Simulation summary

C on O's site in a stack of monoclinic HfO2(010) between Mo(110) electrodes, 9.8 Å from the electrode's outer plane at interface 1, in the monoclinic HfO2, at a site bonded to 3 Hf, 9.4×10¹³ per cm² by DFT-HSE06 (remark: one site in one model; a lone defect's would differ; not checked against measurements) -> formation energy at the electrode's Fermi level (against graphite and O2 molecules) 7.98 eV